Mg4B6O12S in I-43m; r2SCAN meta-GGA (remark: signs depend on the cell's orientation); electronic contribution to the electro-optic coefficient r41 -0.46 pm/V
SiP2Se6 in No. 146, CB electrons; HSE06 + spin-orbit coupling; largest ratio of power factor to scattering time at 300 K 13 ×10¹⁰ W/(m K² s); largest ratio of power factor to scattering time at 600 K 22 ×10¹⁰ W/(m K² s); largest ratio of power factor to scattering time at 900 K 26 ×10¹⁰ W/(m K² s)
ZrNb3C4 in No. 166; r2SCAN meta-GGA; plasma frequency ωp 5.6 eV; rms Fermi velocity 0.65 ×10⁶ m/s; logarithmic moment ωln of the Eliashberg function 26 meV; α²F(ω)/ω-weighted RMS phonon energy 39 meV; λ⟨ω²⟩ 1400 meV²; phonon energy ħω where cumulative λ(ω) reaches λ/2 22 meV
GaRuO4 in No. 14, T = 600 K; r2SCAN meta-GGA; grain-interior phonon thermal conductivity parallel to a at 100 nm grain size 5.9 W m⁻¹ K⁻¹; κL ∥ b (within one 100 nm grain) 5.4 W m⁻¹ K⁻¹; grain-interior phonon thermal conductivity parallel to c at 100 nm grain size 5.9 W m⁻¹ K⁻¹